Simulation summary

According to MS2, SnOsTaLi (F-43m) has a conduction-band effective mass of 0.41 mₑ.

At the PBEsol level, Cs2SrSn2Se3S (Cm) shows a conduction-band effective mass of 0.36 mₑ.

According to mTASK, Cs2CaMgBi2 (P-4m2) has a conduction-band effective mass of 0.25 mₑ.

According to r2SCAN, BaCuAuF6 (C2) (remark: doubtful) has a conduction-band effective mass of 3.19 mₑ.